Computed values

Sr2TaN3 (space group C2/c)
functional: DFT-r2SCAN
net magnetization: 0.00 μB per atom

triclinic Y15Ag16InSe32 (space group P1)
functional: DFT-HSE06
enthalpy of formation: -1.36 eV/atom